According to RPBE, Al at the Σ5 (001) twist grain boundary in bcc Mo (one solute atom per 0.99 nm²) (remark: the same calculation in r2SCAN missed its lab check) has a segregation energy from a substitutional site in bulk Mo (negative if bound) (most stable site) of -0.24 eV.